First-principles data

With ωB97M-V/SMD//B3LYP-D4, we obtain for water-induced Mo–O bond scission in aqueous MoO₂(OH)-OMoO₂OH (a molecular model of MoO₃) (2 extra explicit H2O, pure water, hydrolysis reaction) (remark: this method missed its lab check; the metal has fewer neighbors than in many solids, so may react far more easily than its film; the metal may hold too few waters; ωB97M-V's barriers on metals are below measured ones; forms with a further bridge, which can be much lower, were left out) a Gibbs energy barrier at 25 °C (largest rise from the reactants or any minimum reached first) of 37.9 kJ/mol and a log10 of the Eyring rate per bond in s⁻¹ (25 °C, in pure water) of 6.1.
Calculations on aqueous-phase scission of the silicon–oxygen bond in SiF₃-OSiH₃ (a molecular model for SiO₂) by the F⁻ ion (3 additional explicit waters, etchant concentration 1 mol/L, associative mechanism, alternative to the lowest-energy path located) with r2SCAN-D4/SMD//B3LYP-D4 (remark: this method missed its lab check; rough, as a constrained structure stands in for a saddle) yield a Gibbs energy barrier at 25 °C (largest rise from the reactants or any minimum reached first) of 38.1 kJ/mol.
With r2SCAN-D4/SMD//B3LYP-D4, we obtain for the aqueous cleavage of the Si-N bond of SiF3-N(SiH3)2 (a cluster model of silicon nitride) by water (helped by F⁻) (3 further explicit waters, etchant at 1 mol/L, associative path) (remark: this method missed its lab check; another of the molecules may react from a side branch more easily; ωB97M-V's Si-N barriers are far below those from measured etch rates) a Gibbs energy barrier at 25 °C (largest rise from the reactants or any minimum reached first) of 55.1 kJ/mol.
Calculations on the aqueous cleavage of the Si-O bond of Si(OH)3-OAs(OH)2 (a cluster model of arsenic-doped oxide) by OH⁻ with N(CH3)4⁺ (3 more waters included explicitly, 1 mol dm⁻³ etchant with its components already associated, proceeds associatively) with ωB97M-V/SMD//B3LYP-D4 (remark: this method missed its lab check) yield a Gibbs energy barrier at 25 °C (largest rise from the reactants or any minimum reached first) of 43.6 kJ/mol and a log10 of the Eyring rate per bond in s⁻¹ (25 °C, 1 mol/L of preassociated etchant) of 5.2.
With PBE0-D3(BJ)/SMD//B3LYP-D4, we obtain for aqueous-phase Si–N bond breaking by H₃PO₄ in silicon nitride modeled by the Si(NH₂)₂(OH)-NHSiH₃ cluster (associative pathway, 2 additional explicit waters, etchant concentration 1 mol/L) (remark: this method missed its lab check; probably overstates the barrier, as another protonated group would leave first; another path, with a much lower barrier, may be taken instead; ωB97M-V's Si-N barriers are far below those from measured etch rates) a Gibbs energy barrier at 25 °C (largest rise from the reactants or any minimum reached first) of 40.6 kJ/mol and a log10 of the Eyring rate per bond in s⁻¹ (25 °C, 1 mol/L of etchant) of 5.7.
With ωB97M-V/SMD//B3LYP-D4, we obtain for the SiH-Si + HF₂⁻ reaction in water (Si–Si cleavage below the dimer, H-capped Si9 cluster of Si(100)) (associative pathway, 3 additional explicit waters, etchant concentration 1 mol/L) (remark: this method missed its lab check) a Gibbs energy barrier at 25 °C (largest rise from the reactants or any minimum reached first) of 103.2 kJ/mol, a log10 of the Eyring rate per bond in s⁻¹ (25 °C, 1 mol/L of etchant) of -5.3 and a log10 of the second-order Eyring rate constant per bond in L mol⁻¹ s⁻¹ (25 °C, dilute limit) of -5.3.
Calculations on aqueous-phase scission of the scandium–nitrogen bond in Sc(OH)₂(H₂O)-NHSc(OH)₂(H₂O) (a molecular model for ScN) by HF (3 added explicit waters, c(etchant) = 1 mol/L, via initial addition of the new group to the metal) with ωB97M-V/C-PCM//B3LYP-D4 (remark: this method missed its lab check; the metal has fewer neighbors than in many solids, so may react far more easily than its film; the metal may hold too few waters; ωB97M-V's barriers on metals are below measured ones; forms with a further bridge, which can be much lower, were left out) yield a Gibbs energy barrier at 25 °C (largest rise from the reactants or any minimum reached first) of 62.8 kJ/mol and a log10 of the Eyring rate per bond in s⁻¹ (25 °C, 1 mol/L of etchant) of 1.8.
With LC-ωPBE-D3(BJ)/SMD//B3LYP-D4, we obtain for the aqueous oxidation of the Si-H bond of SiH(CH3)2-H (a cluster model of hydrogen-rich SiC or SiCO) by peracetic acid (one-step oxidation pathway at c_etchant = 1 M, model with 3 additional explicit H₂O) (remark: this method missed its lab check; B3LYP-D4 and ωB97M-V disagree, so the saddle may be misplaced) a Gibbs energy barrier at 25 °C (largest rise from the reactants or any minimum reached first) of 156.3 kJ/mol and a log10 of the Eyring rate per bond in s⁻¹ (25 °C, 1 mol/L of etchant) of -14.6.
With LC-ωPBE-D3(BJ)/SMD//B3LYP-D4, we obtain for the aqueous oxidation of the Si-C bond in SiF₃-CH₂SiH₃, a cluster model of SiC or SiCO, by H₂SO₅ (extra explicit H2O: 3, etchant: 1 M and preassociated, oxidation: multistep) (remark: this method missed its lab check; B3LYP-D4 and ωB97M-V disagree, so the saddle may be misplaced) a Gibbs energy barrier at 25 °C (largest rise from the reactants or any minimum reached first) of 167.2 kJ/mol and a log10 of the Eyring rate per bond in s⁻¹ (25 °C, 1 mol/L of preassociated etchant) of -16.5.
With ωB97M-V/SMD//B3LYP-D4, we obtain for water attack on B(OH)₂–OSi(OH)₃ with B–O bond rupture in the aqueous phase (molecular model of borosilicate glass) (+4 explicit H2O, pure H2O, associative) (remark: this method missed its lab check) a Gibbs energy barrier at 25 °C (largest rise from the reactants or any minimum reached first) of 55.9 kJ/mol and a log10 of the Eyring rate per bond in s⁻¹ (25 °C, in pure water) of 3.0.
Calculations on Si-Si scission by HF₂⁻(aq) (Si model cluster: Si(SiH₃)(OH)₂-SiH₃) (associative pathway, 4 additional explicit waters, etchant concentration 1 mol/L) with r2SCAN-D4/SMD//B3LYP-D4 (remark: this method missed its lab check) yield a Gibbs energy barrier at 25 °C (largest rise from the reactants or any minimum reached first) of 45.2 kJ/mol and a log10 of the Eyring rate per bond in s⁻¹ (25 °C, 1 mol/L of etchant) of 4.9.
With DLPNO-CCSD(T)/CBS//B3LYP-D4 plus ωB97M-V/SMD solvation, we obtain for H₃O⁺-mediated hydrolysis of the Si–O bond of Si(OH)₃-OH in water (associative pathway, 4 additional explicit waters, etchant concentration 1 mol/L) (remark: this method missed its lab check; probably too high, as the hydronium must stay beside the bond) a Gibbs energy barrier at 25 °C (largest rise from the reactants or any minimum reached first) of 75.8 kJ/mol and a log10 of the Eyring rate per bond in s⁻¹ (25 °C, 1 mol/L of etchant) of -0.5.
Calculations on Si–C bond scission in Si(OH)₃-CH₃, a molecular model of low-k organosilicate glass, via acidic hydrolysis with H₃O⁺ in water (no further explicit waters, etchant at 1 mol/L, direct path with no adduct) with ωB97M-V/SMD//B3LYP-D4 (remark: this method missed its lab check; a structure keeps a stray imaginary mode; with so few waters the barrier may be far off) yield a Gibbs energy barrier at 25 °C (largest rise from the reactants or any minimum reached first) of 128.9 kJ/mol, a log10 of the Eyring rate per bond in s⁻¹ (25 °C, 1 mol/L of etchant) of -9.8 and a log10 of the second-order Eyring rate constant per bond in L mol⁻¹ s⁻¹ (25 °C, dilute limit) of -8.8.
With r2SCAN-D4/SMD//B3LYP-D4, we obtain for Ge–Ge bond cleavage by water in the Ge cluster model Ge(OH)₂F-GeH₃ in the aqueous phase (direct reaction in pure water with no adduct, 3 more waters included explicitly, alternative to the lowest route found) (remark: this method missed its lab check; a structure keeps a stray imaginary mode; ωB97M-V's barriers for Ge and SiGe are far above those from measured etch rates) a Gibbs energy barrier at 25 °C (largest rise from the reactants or any minimum reached first) of 152.3 kJ/mol.
Calculations on the aqueous cleavage of the In-O bond of [In(OH)3-OSi(OH)3]⁻ (a cluster model of a silicate of In) by H2O2 (keeping its O-O bond) (3 added explicit waters, c(etchant) = 1 mol/L, via initial addition of the new group to the metal) with r2SCAN-D4/SMD//B3LYP-D4 (remark: this method missed its lab check; the metal has fewer neighbors than in many solids, so may react far more easily than its film; the metal may hold too few waters; ωB97M-V's barriers on metals are below measured ones; forms with a further bridge, which can be much lower, were left out) yield a Gibbs energy barrier at 25 °C (largest rise from the reactants or any minimum reached first) of 39.5 kJ/mol and a log10 of the Eyring rate per bond in s⁻¹ (25 °C, 1 mol/L of etchant) of 5.9.
With ωB97M-V/SMD//B3LYP-D4, we obtain for Ge–Si bond oxidation by aqueous H₂O₂/HCl in the GeH(SiH₃)(OH)-SiH₃ cluster model of SiGe (extra explicit H2O: 3, etchant: 1 M and preassociated, oxidation: multistep) (remark: this method missed its lab check; ωB97M-V's barriers for Ge and SiGe are far above those from measured etch rates) a Gibbs energy barrier at 25 °C (largest rise from the reactants or any minimum reached first) of 88.6 kJ/mol and a log10 of the Eyring rate per bond in s⁻¹ (25 °C, 1 mol/L of preassociated etchant) of -2.7.
Calculations on the aqueous cleavage of the Si-O bond of Si(OH)2-O in the ring Si(OH)2O(SiH2O)2 (a cluster model of strained SiO2) by HO2⁻ (keeping its O-O bond) (associative pathway, 3 additional explicit waters, etchant concentration 1 mol/L) with ωB97M-V/SMD//B3LYP-D4 (remark: this method missed its lab check) yield a Gibbs energy barrier at 25 °C (largest rise from the reactants or any minimum reached first) of 51.5 kJ/mol, a log10 of the Eyring rate per bond in s⁻¹ (25 °C, 1 mol/L of etchant) of 3.8 and a log10 of the second-order Eyring rate constant per bond in L mol⁻¹ s⁻¹ (25 °C, dilute limit) of 7.6.
Calculations on aqueous-phase scission of the indium–arsenic bond in In(OH)₂(H₂O)-AsH₂ (a molecular model for InAs) by HF (no explicit water beyond the model, etchant concentration 1 mol·L⁻¹, initial binding of the new group at the metal) with LC-ωPBE-D3(BJ)/SMD//B3LYP-D4 (remark: this method missed its lab check; the metal has fewer neighbors than in many solids, so may react far more easily than its film; the metal may hold too few waters; ωB97M-V's barriers on metals are below measured ones) yield a Gibbs energy barrier at 25 °C (largest rise from the reactants or any minimum reached first, even off the path) of 98.3 kJ/mol and a log10 of the Eyring rate per bond in s⁻¹ (25 °C, 1 mol/L of etchant) of -4.4.
Calculations on aqueous-phase scission of the gallium–arsenic bond in Ga(OH)₂(H₂O)-AsH₂ (a molecular model for GaAs) by HF (no explicit water beyond the model, etchant concentration 1 mol·L⁻¹, initial binding of the new group at the metal) with r2SCAN-D4/SMD//B3LYP-D4 (remark: this method missed its lab check; the metal has fewer neighbors than in many solids, so may react far more easily than its film; the metal may hold too few waters; ωB97M-V's barriers on metals are below measured ones) yield a Gibbs energy barrier at 25 °C (largest rise from the reactants or any minimum reached first) of 74.0 kJ/mol and a log10 of the Eyring rate per bond in s⁻¹ (25 °C, 1 mol/L of etchant) of -0.2.
Calculations on the aqueous cleavage of the Si-Si bond of Si(OH)3-SiH2CH3 (a cluster model of carbon-doped silicon) by water (+3 explicit H2O, pure H2O, associative) with LC-ωPBE-D3(BJ)/SMD//B3LYP-D4 (remark: this method missed its lab check) yield a Gibbs energy barrier at 25 °C (largest rise from the reactants or any minimum reached first) of 139.6 kJ/mol and a log10 of the Eyring rate per bond in s⁻¹ (25 °C, in pure water) of -11.7.
With ωB97M-V/C-PCM//B3LYP-D4, we obtain for the aqueous cleavage of the Si-Si bond of SiH3-SiH3 (a cluster model of silicon) by HF2⁻ (2 further explicit waters, etchant at 1 mol/L, a second alternative to the lowest path found, associative path) (remark: this method missed its lab check) a Gibbs energy barrier at 25 °C (largest rise from the reactants or any minimum reached first) of 90.6 kJ/mol.
Calculations on Si–Ge bond cleavage in SiH₂(GeH₃)-GeH₃ (a cluster model of SiGe) by HF₂⁻ in aqueous solution (associative pathway, 6 additional explicit waters, etchant concentration 1 mol/L) with PBE0-D3(BJ)/SMD//B3LYP-D4 (remark: this method missed its lab check; rough, as its top isn't a saddle; ωB97M-V's barriers for Ge and SiGe are far above those from measured etch rates) yield a Gibbs energy barrier at 25 °C (largest rise from the reactants or any minimum reached first) of 93.5 kJ/mol and a log10 of the Eyring rate per bond in s⁻¹ (25 °C, 1 mol/L of etchant) of -3.6.
With PBE0-D3(BJ)/SMD//B3LYP-D4, we obtain for the aqueous oxidation of the Si-H bond of Si(OH)-H on an edge of a ten-atom cage cut from silicon and capped with H, as on a (100) face (a cluster model of silicon) by H2O2 with F⁻ (stepwise oxidation, alternative to the lowest path found, 3 added explicit waters, 1 M preassembled etchant) (remark: this method missed its lab check) a Gibbs energy barrier at 25 °C (largest rise from the reactants or any minimum reached first) of 86.0 kJ/mol.
Calculations on the reaction of H₃O⁺(aq) with the SiO₂ model cluster Si(OH)F₂-OSiH₃ that hydrolyzes the Si–O bond (1 more explicit water molecule(s), etchant 1 M, non-lowest associative channel) with r2SCAN-D4/SMD//B3LYP-D4 (remark: this method missed its lab check; with so few waters the barrier may be far off) yield a Gibbs energy barrier at 25 °C (largest rise from the reactants or any minimum reached first) of 106.0 kJ/mol.
Calculations on the aqueous hydrolysis of the Si-O bond of Si(OH)₃-OPO(OH)₂ (a cluster model of phosphosilicate glass) assisted by NH₃ (3 additional explicit waters, etchant concentration 1 mol/L, associative mechanism, alternative to the lowest-energy path located) with r2SCAN-D4/SMD//B3LYP-D4 (remark: this method missed its lab check) yield a Gibbs energy barrier at 25 °C (largest rise from the reactants or any minimum reached first) of 51.2 kJ/mol.
Calculations on water-induced Ge–O bond scission in aqueous Ge(OH)₃-OGe(OH)₃ (a molecular model of GeO₂) (no further explicit waters, etchant at 1 mol/L, direct path with no adduct) with ωB97M-V/SMD//B3LYP-D4 (remark: this method missed its lab check) yield a Gibbs energy barrier at 25 °C (largest rise from the reactants or any minimum reached first) of 104.6 kJ/mol and a log10 of the Eyring rate per bond in s⁻¹ (25 °C, in pure water) of -5.5.
With LC-ωPBE-D3(BJ)/SMD//B3LYP-D4, we obtain for the aqueous cleavage of the Si-N bond of Si(NHSiH3)F2-NHSiH3 (a cluster model of silicon nitride) by H3PO4 with H3O⁺ (3 further explicit waters, etchant at 1 mol/L, its parts already together, associative path) (remark: this method missed its lab check; ωB97M-V's Si-N barriers are far below those from measured etch rates) a Gibbs energy barrier at 25 °C (largest rise from the reactants or any minimum reached first) of 50.6 kJ/mol and a log10 of the Eyring rate per bond in s⁻¹ (25 °C, 1 mol/L of preassociated etchant) of 3.9.
With ωB97M-V/C-PCM//B3LYP-D4, we obtain for the aqueous cleavage of the Si-C bond of Si(OH)F2-CH2SiH3 (a cluster model of SiC or SiCO) by H3PO4 (3 further explicit waters, etchant at 1 mol/L, associative path) (remark: this method missed its lab check) a Gibbs energy barrier at 25 °C (largest rise from the reactants or any minimum reached first) of 163.7 kJ/mol and a log10 of the Eyring rate per bond in s⁻¹ (25 °C, 1 mol/L of etchant) of -15.9.
With PBE0-D3(BJ)/SMD//B3LYP-D4, we obtain for the aqueous cleavage of the Si-O bond of Si(OH)3-OGe(OH)3 (a cluster model of SiGe's oxide) by two HF (3 further explicit waters, etchant at 1 mol/L, its parts already together, associative path) (remark: this method missed its lab check; a lower path may exist) a Gibbs energy barrier at 25 °C (largest rise from the reactants or any minimum reached first) of 51.9 kJ/mol and a log10 of the Eyring rate per bond in s⁻¹ (25 °C, 1 mol/L of preassociated etchant) of 3.7.
With ωB97M-V/SMD//B3LYP-D4, we obtain for aqueous-phase scission of the silicon–oxygen bond in Si(OH)₃-OSi(OH)₃ (a molecular model for SiO₂) by H₃PO₄ (associative pathway, 4 additional explicit waters, etchant concentration 1 mol/L) (remark: this method missed its lab check) a Gibbs energy barrier at 25 °C (largest rise from the reactants or any minimum reached first) of 75.0 kJ/mol, a log10 of the Eyring rate per bond in s⁻¹ (25 °C, 1 mol/L of etchant) of -0.3 and a log10 of the second-order Eyring rate constant per bond in L mol⁻¹ s⁻¹ (25 °C, dilute limit) of -0.3.
Calculations on aqueous-phase scission of the titanium–oxygen bond in Ti(OH)₃-OTi(OH)₃ (a molecular model for TiO₂) by the F⁻ ion (with 6 more explicit water molecules and 1 mol dm⁻³ etchant, entering group attaches to the metal first, not the most favourable route found) with LC-ωPBE-D3(BJ)/SMD//B3LYP-D4 (remark: this method missed its lab check; the metal has fewer neighbors than in many solids, so may react far more easily than its film; the metal may hold too few waters; ωB97M-V's barriers on metals are below measured ones; forms with a further bridge, which can be much lower, were left out) yield a Gibbs energy barrier at 25 °C (largest rise from the reactants or any minimum reached first) of 38.7 kJ/mol.
Calculations on the Si-Si bond oxidation of SiH₃-SiH₃ (silicon cluster model) by HO₂⁻ in aqueous solution (4 extra explicit H2O, [etchant] = 1 M, multistep oxidation, not the lowest path found) with PBE0-D3(BJ)/SMD//B3LYP-D4 (remark: this method missed its lab check) yield a Gibbs energy barrier at 25 °C (largest rise from the reactants or any minimum reached first) of 51.8 kJ/mol.